First-principles data

Q: What does r2SCAN+D3(BJ) give for Pt3SSe3Te2 (Cm, #8)?
A: The cell length a is 12.20 Å, the b is 3.813 Å and the length of lattice vector c is 8.479 Å.

Q: What does DFT-r2SCAN give for GaAl2As3 (Pm, #6)?
A: The cell length a is 6.946 Å, the b is 4.015 Å, the length of lattice vector c is 9.825 Å and the conventional unit-cell parameter β is 90.04 deg.

Q: What does DFT-r2SCAN give for Pt incorporated on the Pd sublattice (Pt_Pd) (site 1 of 2) in alpha-NbPd3 (1 out of 27)?
A: The cell length a is 3.899 Å, the length of lattice vector c is 8.041 Å, the average of the 12 shortest interatomic distances from the doping site is 2.788 Å and the relative change in volume per atom is 0.110 %.

Task: estimate the DFT-r2SCAN result for NbNi2Al5 (I4/mmm, #139).
Answer: cell length a 3.946 Å, length of lattice vector c 14.18 Å, mass density 5.194 g/cm³, nearest-neighbor distance averaged over all atoms 2.492 Å and shortest interatomic distance 2.392 Å

Q: What does DFT-r2SCAN give for S incorporated on the O sublattice (S_O) in CaCu3O4 (Cmmm, #65) (x_S = 12.5%)?
A: The cell length a is 5.692 Å, the b is 11.28 Å, the length of lattice vector c is 3.375 Å, the average of the 3 shortest interatomic distances from the doping site is 2.242 Å and the relative change in volume per atom is 9.783 %.

Task: estimate the DFT-r2SCAN result for Ni6Cu3Sn2Sb (P-3m1).
Answer: cell length a 4.189 Å and length of lattice vector c 10.24 Å

Task: estimate the r2SCAN+D3(BJ) result for P incorporated on the Se sublattice (P_Se) (site 3 of 4) in AsSe2 (C2/m, #12) (1 out of 24).
Answer: cell length a 15.70 Å, b 3.834 Å, length of lattice vector c 12.01 Å, average nearest-neighbor distance at the doped site 2.239 Å and relative change in volume per atom -0.442 %

Q: What does DFT-r2SCAN give for Ti incorporated on the Hf sublattice (Ti_Hf) in HfCuSn (P63mc, #186) (1 out of 12)?
A: The cell length a is 4.438 Å, the length of lattice vector c is 6.416 Å, the average of the 14 shortest interatomic distances from the doping site is 3.045 Å and the relative change in volume per atom is -0.602 %.